Calculated properties

formula & case & theory & result \\
\hline
intermediate in the aqueous cleavage of the Si-N bond of Si(OH)3-NH2 (a cluster model of silicon nitride) by H3PO4 & 4 further explicit waters, etchant at 1 mol/L, associative path; at this point: adduct & B3LYP-D4/C-PCM & Si(central)–N(leaving) bond length 1.950 Å \\
second intermediate in the aqueous cleavage of the Si-N bond of Si(NH2)3-NHSiH3 (a cluster model of silicon nitride) by water (helped by NH4⁺) & 3 further explicit waters, etchant at 1 mol/L, associative path; at this point: adduct & B3LYP-D4/C-PCM & Si(central)–N(leaving) bond length 1.736 Å; length of the new Si-O bond 1.659 Å; ∠(new bond, bond to LG) 119 ° \\
intermediate in the aqueous cleavage of the Si-N bond of Si(OH)2F-NHSiH3 (a cluster model of silicon nitride) by HF with H3O⁺ & 3 further explicit waters, etchant at 1 mol/L, its parts already together, associative path; at this point: adduct & B3LYP-D4/C-PCM & Si(central)–N(leaving) bond length 1.959 Å \\
third transition state in the aqueous cleavage of the Si-N bond of Si(NH2)3-NHSiH3 (a cluster model of silicon nitride) by HO2⁻ (keeping its O-O bond) & 3 further explicit waters, etchant at 1 mol/L, associative path; at this point: Si-N breaks and H transfer & B3LYP-D4/C-PCM & Si(central)–N(leaving) bond length 2.323 Å; imaginary frequency (absolute value) 516 cm-1 \\
third transition state in the aqueous cleavage of the Si-N bond of SiF3-NH2 (a cluster model of silicon nitride) by HF with H3O⁺ & 3 further explicit waters, etchant at 1 mol/L, its parts already together, associative path; at this point: Si-N breaks and 2 H transfers & B3LYP-D4/C-PCM & Si(central)–N(leaving) bond length 2.821 Å; imaginary frequency (absolute value) 146 cm-1 \\
the third intermediate in the aqueous cleavage of the Si-N bond of Si(NH2)2F-NHSiH3 (a cluster model of silicon nitride) by F⁻ & 6 further explicit waters, etchant at 1 mol/L, associative path; at this point: adduct & B3LYP-D4/C-PCM & Si(central)–N(leaving) bond length 1.738 Å; length of the new Si-O bond 1.672 Å; ∠(new bond, bond to LG) 119 ° \\
the fourth intermediate in the aqueous cleavage of the Si-N bond of SiH(NH2)2-NHSiH3 (a cluster model of hydrogen-rich nitride or polysilazane) by water (helped by H3PO4) & 3 further explicit waters, etchant at 1 mol/L, associative path; at this point: adduct & B3LYP-D4/C-PCM & Si(central)–N(leaving) bond length 1.786 Å \\
fifth intermediate in the aqueous cleavage of the Si-N bond of Si(NH2)3-N(CH3)SiH3 (a cluster model of SiCN) by acid hydrolysis with H3O⁺ & 3 further explicit waters, etchant at 1 mol/L, associative path; at this point: adduct & B3LYP-D4/C-PCM & Si(central)–N(leaving) bond length 1.962 Å \\
third transition state in the aqueous cleavage of the Si-N bond of Si(OH)2F-NHSiH3 (a cluster model of silicon nitride) by F⁻ & 3 further explicit waters, etchant at 1 mol/L, associative path; at this point: H transfer & B3LYP-D4/C-PCM & Si(central)–N(leaving) bond length 2.031 Å; imaginary frequency (absolute value) 749 cm-1 \\
gas-phase reaction Si(CH3)3(N(CH3)2) + Si(OCH3)(OSiH3)3 → Si(CH3)3(OCH3) + Si(OSiH3)3(N(CH3)2) & second reactant: a molecular model of a methoxy group; surface modeled: silica & ωB97X-D3(BJ) & Si–N bond distance (reacting bond, first reactant) 1.74 Å; Mayer's bond order for the reacting silicon-nitrogen bond in the first-listed reactant 1.07; atomic charge of Si in the first reactant from Hirshfeld population analysis 0.41 e; bond distance d(Si–O) (reactant 2, reacting bond) 1.62 Å; BO_Mayer(Si–O) of the reacting bond in reactant 2 1.24; Hirshfeld partial charge on Si at the reaction site of the second reactant 0.6 e \\
second transition state in the aqueous cleavage of the Si-N bond of SiF3-N(SiH3)2 (a cluster model of silicon nitride) by water (helped by NH4⁺) & 3 further explicit waters, etchant at 1 mol/L, associative path; at this point: H transfer & B3LYP-D4/C-PCM & Si(central)–N(leaving) bond length 1.735 Å; imaginary frequency (absolute value) 473 cm-1 \\
first transition state in the aqueous cleavage of the Si-N bond of Si(NH2)3-NHSiF3 (a cluster model of silicon nitride) by water & 3 further explicit waters, in pure water, associative path; at this point: Si-O forms & B3LYP-D4/C-PCM & Si(central)–N(leaving) bond length 1.722 Å; imaginary frequency (absolute value) 95 cm-1; length of the forming Si–O bond 2.487 Å; angle of the bond being formed to the leaving-group bond 82 ° \\
sixth transition state in the aqueous cleavage of the Si-N bond of Si(NH2)2F-NHSiH3 (a cluster model of silicon nitride) by H2F3⁻ & 3 further explicit waters, etchant at 1 mol/L, associative path; at this point: Si-N breaks & B3LYP-D4/C-PCM & Si(central)–N(leaving) bond length 3.103 Å; imaginary frequency (absolute value) 110 cm-1 \\
fifth transition state in the aqueous cleavage of the Si-N bond of Si(NH2)3-NHSi(CH3)3 (a cluster model of SiCN) by H3PO4 & 3 further explicit waters, etchant at 1 mol/L, associative path; at this point: H transfer & B3LYP-D4/C-PCM & Si(central)–N(leaving) bond length 1.713 Å; imaginary frequency (absolute value) 859 cm-1 \\
fourth transition state in the aqueous cleavage of the Si-N bond of Si(NH2)2F-NHSiH3 (a cluster model of silicon nitride) by HF with acetic acid & 3 further explicit waters, etchant at 1 mol/L, its parts already together, associative path; at this point: H transfer & B3LYP-D4/C-PCM & Si(central)–N(leaving) bond length 1.782 Å; imaginary frequency (absolute value) 689 cm-1 \\
third intermediate in the aqueous cleavage of the Si-N bond of Si(NHSiH3)(NH2)2-NHSiH3 (a cluster model of silicon nitride) by HF2⁻ & 3 further explicit waters, etchant at 1 mol/L, associative path; at this point: adduct & B3LYP-D4/C-PCM & Si(central)–N(leaving) bond length 1.728 Å; length of the new Si-F bond 1.735 Å; ∠(new bond, bond to LG) 90 ° \\